Relaxed structures from a DFT study of interstitial Mo at the perfect 60° dislocation in Si (Fd-3m)

They can include metastable forms and reference structures, such as a clean host or a free molecule. Learned potentials proposed many of the starting structures, and made any amorphous part.

The defect in the dipole's cell (MoSi576, charge +1), relaxed in r2SCAN:
577
Lattice="18.2425 -18.9558 -1.0481 21.6862 18.9558 0.6063 0 0 15.3992" pbc="T T T"
Si 23.816 -0.402 -0.183
Si 25.96 0.437 -0.196
Si 17.619 -2.758 -0.064
Si 19.838 -16.194 0.014
Si 22.12 -15.398 0.024
Si 20.038 -6.722 0.05
Si 22.247 -5.926 0.048
Si 15.47 -3.595 0.004
Si 22.08 -3.56 -0.031
Si 24.282 -2.742 -0.009
Si 15.49 -15.433 0.064
Si 15.638 -13.082 0.137
Si 22.279 -13.03 0.072
Si 24.551 -12.268 0.111
Si 17.843 -12.249 0.089
Si 17.886 -9.89 0.107
Si 24.591 -9.874 0.107
Si 20.096 -9.086 0.082
Si 13.495 -6.833 0.145
Si 26.834 -6.648 0.116
Si 15.636 -5.948 0.084
Si 29.087 -3.304 0.123
Si 11.298 -3.179 0.141
Si 13.536 -9.151 0.176
Si 26.846 -9.073 0.164
Si 29.088 -5.755 0.175
Si 11.336 -9.878 0.347
Si 31.542 -2.625 0.298
Si 10.896 -0.93 0.33
Si 32.24 -0.324 0.413
Si 9.127 -6.144 0.481
Si 38.832 -0.42 0.527
Si 34.523 0.382 0.483
Si 6.913 -6.789 0.606
Si 9.145 -3.859 0.591
Si 34.96 2.719 0.728
Si 5.007 -2.747 0.763
Si 30.799 3.824 0.883
Si 33.019 6.775 0.887
Si 5.45 -0.411 0.973
Si 7.721 0.313 1.04
Si 1.175 0.418 0.982
Si 30.81 6.111 0.999
Si 8.408 2.622 1.135
Si 28.597 9.861 1.141
Si 29.052 0.903 1.15
Si 28.644 3.151 1.341
Si 10.845 3.294 1.342
Si 10.841 5.747 1.295
Si 26.438 6.813 1.339
Si 13.079 9.065 1.308
Si 26.396 9.132 1.31
Si 15.36 12.283 1.342
Si 17.673 5.918 1.432
Si 24.294 5.934 1.398
Si 13.092 6.64 1.357
Si 19.886 6.712 1.432
Si 19.834 9.076 1.4
Si 15.33 9.881 1.361
Si 22.047 9.877 1.377
Si 22.096 12.238 1.396
Si 17.646 13.002 1.407
Si 24.305 13.066 1.35
Si 24.477 15.417 1.428
Si 15.621 2.73 1.494
Si 22.307 2.748 1.545
Si 17.829 3.552 1.515
Si 24.46 3.581 1.478
Si 17.848 15.363 1.533
Si 20.132 16.195 1.475
Si 13.974 -0.453 1.672
Si 20.532 -0.41 1.726
Si 16.112 0.393 1.661
Si 22.711 0.406 1.733
Si 27.183 -0.296 1.753
Si 18.763 -15.397 1.946
Si 18.741 -3.566 1.879
Si 25.533 -3.498 1.936
Si 14.37 -2.803 1.921
Si 20.924 -2.759 1.87
Si 16.528 -16.235 1.971
Si 18.931 -13.036 2.004
Si 21.169 -12.236 1.997
Si 21.217 -9.868 2.005
Si 16.791 -9.098 2.036
Si 23.454 -9.079 2.021
Si 16.73 -6.744 2.011
Si 23.413 -6.699 1.982
Si 18.914 -5.927 1.966
Si 25.647 -5.883 2.018
Si 12.361 -3.909 2.045
Si 27.777 -2.611 1.987
Si 14.575 -12.264 2.068
Si 14.608 -9.927 2.096
Si 27.971 -9.918 2.108
Si 30.22 -6.614 2.128
Si 12.432 -6.191 2.121
Si 32.51 -5.873 2.234
Si 31.189 0.701 2.249
Si 10.233 -9.164 2.309
Si 32.622 -3.487 2.257
Si 10.227 -6.865 2.369
Si 34.966 -2.746 2.369
Si 35.505 -0.42 2.428
Si 37.778 0.384 2.455
Si 5.866 -5.969 2.555
Si 8.132 -2.951 2.551
Si 5.948 -3.642 2.658
Si 33.96 3.605 2.666
Si 10.852 -0.897 2.775
Si 31.756 2.926 2.756
Si 34.057 5.936 2.775
Si 2.21 -0.397 2.907
Si 4.494 0.406 2.94
Si 8.575 -0.669 2.96
Si 4.963 2.745 2.998
Si 29.718 6.816 2.975
Si 29.697 9.119 3.037
Si 7.306 3.468 3.061
Si 7.422 5.859 3.093
Si 27.55 6.04 3.245
Si 9.71 6.603 3.196
Si 11.958 9.908 3.216
Si 25.309 9.931 3.23
Si 12.151 2.628 3.321
Si 14.284 5.883 3.303
Si 16.516 6.703 3.341
Si 23.189 6.727 3.322
Si 16.472 9.087 3.3
Si 23.134 9.082 3.298
Si 18.716 9.861 3.324
Si 18.768 12.229 3.335
Si 25.344 12.258 3.264
Si 21.011 13.032 3.329
Si 25.56 2.792 3.42
Si 14.397 3.5 3.383
Si 21.174 3.56 3.449
Si 27.651 3.715 3.373
Si 21.003 5.919 3.365
Si 21.197 15.393 3.395
Si 23.444 16.223 3.374
Si 12.692 0.31 3.502
Si 18.989 2.753 3.462
Si 17.216 -0.419 3.628
Si 19.38 0.405 3.621
Si 23.921 -0.391 3.68
Si 26.091 0.483 3.682
Si 15.476 -3.601 3.848
Si 22.099 -3.553 3.81
Si 17.621 -2.764 3.791
Si 24.317 -2.74 3.832
Si 19.827 -16.195 3.862
Si 15.468 -15.433 3.902
Si 22.109 -15.393 3.871
Si 22.273 -13.027 3.92
Si 17.84 -12.252 3.936
Si 20.097 -9.084 3.928
Si 20.043 -6.719 3.894
Si 15.633 -5.956 3.939
Si 22.256 -5.921 3.893
Si 11.224 -2.997 3.854
Si 15.631 -13.079 3.974
Si 24.546 -12.264 3.958
Si 17.886 -9.89 3.954
Si 24.59 -9.872 3.954
Si 26.845 -9.073 4.013
Si 13.507 -6.877 4.049
Si 26.831 -6.648 3.966
Si 29.082 -5.76 4.026
Si 29.068 -3.311 3.973
Si 13.54 -9.187 4.053
Si 11.336 -9.915 4.199
Si 31.495 -2.64 4.181
Si 32.063 -0.308 4.201
Si 9.136 -6.098 4.319
Si 34.407 0.408 4.321
Si 6.925 -6.767 4.448
Si 9.143 -3.801 4.416
Si 38.812 -0.426 4.369
Si 5.022 -2.748 4.626
Si 34.926 2.731 4.562
Si 33.015 6.732 4.737
Si 1.141 0.42 4.819
Si 30.807 3.77 4.768
Si 5.55 -0.423 4.861
Si 30.801 6.068 4.864
Si 7.891 0.292 4.976
Si 8.44 2.629 4.994
Si 28.603 9.879 4.987
Si 10.848 5.752 5.149
Si 26.428 6.849 5.135
Si 26.395 9.16 5.131
Si 10.861 3.302 5.2
Si 24.295 5.939 5.242
Si 13.097 6.642 5.209
Si 13.083 9.067 5.162
Si 15.338 9.868 5.222
Si 22.044 9.88 5.229
Si 22.093 12.243 5.25
Si 15.381 12.261 5.219
Si 24.306 13.064 5.212
Si 15.61 2.729 5.341
Si 28.722 2.968 5.327
Si 24.45 3.584 5.331
Si 17.667 5.919 5.283
Si 19.883 6.71 5.285
Si 19.831 9.076 5.253
Si 17.657 13.019 5.261
Si 17.833 15.384 5.317
Si 24.477 15.419 5.288
Si 20.117 16.19 5.326
Si 22.3 2.753 5.386
Si 17.824 3.549 5.365
Si 13.842 -0.499 5.495
Si 16.008 0.381 5.496
Si 22.708 0.409 5.547
Si 20.542 -0.411 5.554
Si 18.744 -3.571 5.726
Si 20.925 -2.76 5.708
Si 27.243 -0.323 5.678
Si 16.51 -16.232 5.814
Si 18.753 -15.401 5.795
Si 21.165 -12.24 5.847
Si 23.407 -6.705 5.833
Si 18.921 -5.93 5.813
Si 12.288 -3.742 5.809
Si 25.528 -3.509 5.791
Si 14.373 -2.808 5.76
Si 18.925 -13.04 5.853
Si 14.592 -12.28 5.923
Si 21.213 -9.872 5.855
Si 16.796 -9.097 5.886
Si 23.451 -9.085 5.871
Si 16.738 -6.742 5.859
Si 12.384 -6.067 5.936
Si 25.642 -5.891 5.871
Si 27.778 -2.642 5.856
Si 14.625 -9.954 5.956
Si 27.97 -9.914 5.958
Si 30.218 -6.61 5.981
Si 10.238 -9.153 6.145
Si 32.506 -5.867 6.088
Si 32.618 -3.478 6.133
Si 10.219 -6.849 6.207
Si 34.963 -2.746 6.177
Si 35.464 -0.415 6.247
Si 31.379 0.638 6.225
Si 37.755 0.386 6.289
Si 5.884 -5.964 6.407
Si 8.195 -2.95 6.42
Si 29.097 0.866 6.406
Si 5.995 -3.634 6.512
Si 34.002 3.612 6.536
Si 31.816 2.92 6.635
Si 34.073 5.939 6.634
Si 2.182 -0.391 6.728
Si 4.45 0.418 6.745
Si 4.96 2.75 6.836
Si 29.712 6.829 6.821
Si 8.78 -0.726 6.914
Si 7.305 3.483 6.899
Si 7.42 5.869 6.937
Si 29.702 9.132 6.881
Si 9.709 6.608 7.044
Si 27.58 3.877 7.138
Si 27.504 6.16 7.063
Si 23.14 9.083 7.145
Si 11.958 9.91 7.068
Si 25.326 9.906 7.087
Si 25.363 12.244 7.115
Si 12.154 2.597 7.179
Si 14.393 3.489 7.236
Si 14.28 5.874 7.156
Si 21.012 5.916 7.214
Si 16.513 6.697 7.197
Si 23.198 6.729 7.17
Si 16.47 9.08 7.161
Si 18.712 9.861 7.177
Si 18.762 12.231 7.187
Si 21.003 13.032 7.185
Si 21.179 15.394 7.246
Si 23.422 16.227 7.219
Si 18.992 2.752 7.31
Si 25.56 2.787 7.258
Si 21.179 3.555 7.301
Si 17.215 -0.416 7.443
Si 12.755 0.283 7.424
Si 23.811 -0.403 7.513
Si 19.392 0.403 7.451
Si 25.954 0.437 7.505
Si 17.619 -2.759 7.633
Si 19.834 -16.193 7.708
Si 22.117 -15.398 7.72
Si 20.036 -6.724 7.745
Si 22.245 -5.928 7.741
Si 15.469 -3.597 7.703
Si 22.075 -3.563 7.652
Si 24.276 -2.745 7.665
Si 15.484 -15.437 7.769
Si 15.635 -13.086 7.835
Si 22.277 -13.03 7.769
Si 17.841 -12.252 7.788
Si 24.549 -12.269 7.809
Si 17.884 -9.892 7.804
Si 24.589 -9.875 7.805
Si 20.094 -9.088 7.778
Si 13.495 -6.837 7.843
Si 26.831 -6.651 7.818
Si 15.635 -5.95 7.783
Si 29.078 -3.307 7.842
Si 11.299 -3.179 7.841
Si 13.536 -9.155 7.873
Si 26.845 -9.075 7.864
Si 29.084 -5.759 7.884
Si 11.337 -9.889 8.044
Si 10.899 -0.931 8.029
Si 31.536 -2.634 8.083
Si 9.127 -6.144 8.18
Si 38.815 -0.413 8.211
Si 32.237 -0.334 8.155
Si 34.515 0.377 8.23
Si 6.913 -6.79 8.305
Si 9.146 -3.859 8.29
Si 34.953 2.714 8.429
Si 5.009 -2.747 8.451
Si 30.804 3.805 8.606
Si 33.021 6.76 8.578
Si 5.452 -0.411 8.663
Si 7.722 0.313 8.733
Si 1.165 0.42 8.671
Si 30.812 6.096 8.708
Si 8.408 2.622 8.83
Si 28.597 9.86 8.84
Si 29.055 0.882 8.852
Si 28.643 3.133 9.042
Si 10.845 3.293 9.039
Si 10.841 5.745 8.993
Si 26.439 6.811 9.037
Si 13.079 9.061 9.012
Si 26.397 9.13 9.009
Si 24.305 13.066 9.047
Si 17.673 5.917 9.131
Si 24.294 5.933 9.097
Si 13.092 6.637 9.057
Si 19.886 6.71 9.131
Si 19.834 9.074 9.099
Si 15.331 9.874 9.078
Si 22.047 9.877 9.075
Si 22.097 12.237 9.093
Si 15.361 12.273 9.085
Si 17.644 13.01 9.117
Si 17.825 15.379 9.128
Si 24.479 15.417 9.112
Si 15.621 2.729 9.194
Si 22.307 2.747 9.242
Si 17.829 3.551 9.214
Si 24.459 3.58 9.176
Si 20.118 16.202 9.188
Si 13.975 -0.454 9.372
Si 20.531 -0.411 9.423
Si 16.113 0.392 9.361
Si 22.71 0.404 9.432
Si 27.17 -0.303 9.452
Si 18.78 -15.384 9.647
Si 18.743 -3.567 9.575
Si 25.479 -3.513 9.615
Si 14.372 -2.805 9.621
Si 20.927 -2.76 9.562
Si 16.551 -16.214 9.673
Si 18.937 -13.028 9.702
Si 21.173 -12.234 9.695
Si 21.214 -9.869 9.703
Si 16.791 -9.098 9.734
Si 23.448 -9.085 9.719
Si 16.73 -6.744 9.709
Si 23.4 -6.707 9.678
Si 18.914 -5.928 9.663
Si 25.628 -5.897 9.714
Si 12.362 -3.91 9.746
Si 27.695 -2.635 9.662
Si 14.573 -12.266 9.766
Si 14.607 -9.928 9.795
Si 27.965 -9.925 9.809
Si 30.207 -6.625 9.836
Si 12.432 -6.192 9.82
Si 10.234 -9.167 10.005
Si 32.493 -5.858 9.968
Si 35.086 -2.76 10.041
Si 31.165 0.646 9.994
Si 10.227 -6.867 10.067
Si 32.54 -3.467 10.086
Si 35.623 -0.397 10.126
Si 8.13 -2.95 10.248
Si 37.845 0.409 10.174
Si 5.866 -5.966 10.252
Si 5.945 -3.64 10.351
Si 33.942 3.601 10.357
Si 10.851 -0.897 10.473
Si 31.748 2.881 10.48
Si 34.053 5.935 10.475
Si 2.22 -0.394 10.589
Si 4.501 0.408 10.631
Si 8.574 -0.668 10.656
Si 4.966 2.745 10.692
Si 29.716 6.818 10.674
Si 29.696 9.121 10.736
Si 7.308 3.466 10.757
Si 7.421 5.856 10.791
Si 27.55 6.037 10.943
Si 9.708 6.598 10.894
Si 11.954 9.9 10.917
Si 25.309 9.932 10.927
Si 12.15 2.628 11.02
Si 14.284 5.881 11.004
Si 16.518 6.697 11.043
Si 23.19 6.726 11.02
Si 16.476 9.077 11.007
Si 23.135 9.082 10.995
Si 18.718 9.86 11.023
Si 18.773 12.228 11.032
Si 25.345 12.259 10.961
Si 21.017 13.029 11.028
Si 25.556 2.791 11.12
Si 14.396 3.498 11.083
Si 21.175 3.558 11.148
Si 27.648 3.711 11.069
Si 21.004 5.918 11.063
Si 21.229 15.389 11.076
Si 23.465 16.223 11.061
Si 12.691 0.309 11.201
Si 18.99 2.751 11.161
Si 17.217 -0.42 11.328
Si 19.381 0.403 11.321
Si 23.917 -0.392 11.379
Si 26.087 0.483 11.382
Si 15.479 -3.601 11.548
Si 22.09 -3.553 11.51
Si 17.626 -2.764 11.491
Si 24.302 -2.742 11.531
Si 19.847 -16.187 11.559
Si 15.509 -15.397 11.607
Si 22.121 -15.393 11.57
Si 22.273 -13.031 11.619
Si 17.852 -12.238 11.636
Si 20.1 -9.081 11.628
Si 20.042 -6.716 11.594
Si 15.635 -5.956 11.638
Si 22.253 -5.921 11.593
Si 28.852 -3.427 11.639
Si 11.221 -2.998 11.553
Si 15.642 -13.051 11.677
Si 24.541 -12.276 11.657
Si 17.889 -9.881 11.654
Si 24.572 -9.892 11.654
Si 26.82 -9.107 11.713
Si 13.508 -6.876 11.748
Si 26.784 -6.701 11.665
Si 29.008 -5.83 11.721
Si 13.54 -9.186 11.753
Si 11.335 -9.911 11.897
Si 31.136 -2.731 11.879
Si 31.886 -0.537 11.913
Si 9.136 -6.098 12.017
Mo 34.133 -1.783 12.008
Si 34.609 0.552 12.05
Si 6.923 -6.762 12.146
Si 9.138 -3.8 12.114
Si 38.889 -0.423 12.064
Si 5.026 -2.747 12.324
Si 34.948 2.849 12.287
Si 33.011 6.736 12.436
Si 1.19 0.428 12.515
Si 30.796 3.773 12.464
Si 5.549 -0.422 12.558
Si 30.798 6.071 12.563
Si 7.89 0.292 12.674
Si 8.44 2.628 12.693
Si 28.6 9.885 12.684
Si 10.847 5.751 12.849
Si 26.427 6.85 12.832
Si 26.394 9.162 12.829
Si 10.86 3.302 12.899
Si 24.295 5.94 12.941
Si 13.097 6.641 12.909
Si 13.083 9.065 12.863
Si 15.34 9.866 12.923
Si 22.047 9.878 12.927
Si 22.099 12.24 12.947
Si 15.383 12.258 12.921
Si 24.31 13.064 12.91
Si 15.61 2.729 13.041
Si 28.713 2.971 13.028
Si 24.45 3.585 13.032
Si 17.67 5.913 12.983
Si 19.885 6.708 12.984
Si 19.834 9.075 12.951
Si 17.66 13.014 12.954
Si 17.988 15.365 13.008
Si 24.484 15.419 12.984
Si 20.213 16.199 13.019
Si 22.3 2.753 13.087
Si 17.826 3.545 13.065
Si 13.842 -0.499 13.195
Si 16.008 0.38 13.196
Si 22.71 0.409 13.249
Si 20.544 -0.411 13.256
Si 18.748 -3.569 13.43
Si 20.93 -2.759 13.416
Si 27.243 -0.328 13.373
Si 16.547 -16.208 13.516
Si 18.78 -15.386 13.494
Si 21.172 -12.236 13.548
Si 23.399 -6.708 13.536
Si 18.923 -5.928 13.516
Si 12.288 -3.741 13.508
Si 25.491 -3.516 13.505
Si 14.373 -2.808 13.459
Si 18.936 -13.029 13.554
Si 14.594 -12.271 13.628
Si 21.213 -9.869 13.557
Si 16.798 -9.093 13.587
Si 23.448 -9.087 13.572
Si 16.74 -6.738 13.561
Si 12.384 -6.065 13.636
Si 25.629 -5.899 13.574
Si 27.722 -2.659 13.563
Si 14.627 -9.946 13.657
Si 27.968 -9.918 13.657
Si 30.215 -6.607 13.669
Si 32.499 -5.813 13.749
Si 32.524 -3.402 13.667
Si 10.237 -9.149 13.845
Si 10.219 -6.846 13.906
Si 35.199 -2.74 13.918
Si 31.369 0.62 13.88
Si 35.64 -0.403 13.97
Si 37.862 0.413 13.98
Si 5.884 -5.962 14.108
Si 8.192 -2.95 14.122
Si 29.093 0.871 14.108
Si 5.99 -3.631 14.217
Si 31.81 2.907 14.316
Si 33.983 3.643 14.267
Si 34.069 5.966 14.342
Si 2.198 -0.39 14.437
Si 4.46 0.42 14.45
Si 4.965 2.751 14.539
Si 29.707 6.84 14.515
Si 8.775 -0.725 14.615
Si 7.308 3.482 14.601
Si 7.42 5.867 14.638
Si 29.699 9.14 14.578
Si 9.709 6.607 14.745
Si 27.575 3.884 14.838
Si 27.501 6.166 14.762
Si 23.141 9.084 14.846
Si 11.956 9.913 14.765
Si 25.326 9.907 14.787
Si 25.363 12.245 14.816
Si 12.153 2.597 14.88
Si 14.393 3.488 14.936
Si 14.28 5.873 14.856
Si 21.012 5.917 14.914
Si 16.514 6.693 14.895
Si 23.199 6.729 14.871
Si 16.474 9.073 14.856
Si 18.714 9.86 14.874
Si 18.767 12.229 14.88
Si 21.01 13.028 14.88
Si 23.446 16.228 14.924
Si 18.993 2.751 15.012
Si 25.559 2.788 14.958
Si 21.18 3.556 15.001
Si 21.215 15.387 14.95
Si 17.216 -0.415 15.144
Si 12.753 0.283 15.124
Si 19.393 0.403 15.152
